r2SCAN + SOC gives CB electrons in InMoO$_{4}$F (C2/m) a thermopower at 300 K for a doping level of 1e+18 cm⁻³ of -690 uV/K, a thermopower at 300 K for a doping level of 1e+19 cm⁻³ of -492 uV/K, a thermopower at 300 K for a doping level of 1e+20 cm⁻³ of -295 uV/K and a thermopower at 300 K for a doping level of 1e+21 cm⁻³ of -111 uV/K. HSE06 + SOC predicts that CB electrons in YBi(PO$_{4}$)$_{2}$ (I$\bar{4}$m2) has a (PF/τ)_max (300 K) of 12 ×10¹⁰ W/(m K² s), a (PF/τ)_max (600 K) of 27 ×10¹⁰ W/(m K² s) and a (PF/τ)_max (900 K) of 36 ×10¹⁰ W/(m K² s).